Task: estimate the r2SCAN+rVV10 result for a 3-atom Sn cluster on bare CoSi2(111), ending in a Si-Co-Si trilayer (lowest heaped or upright form).
Answer: shortest Sn-Sn internuclear distance in the cluster 2.81 Å, shortest distance to a surface Co atom 2.53 Å, cluster net charge from Bader analysis 0.63 e, Hirshfeld net spin population N↑ − N↓ of the cluster 0.3 Bohr magnetons and metal–support adhesion energy of the whole cluster, with the free cluster held in its adsorbed shape (positive if bound) 5.33 eV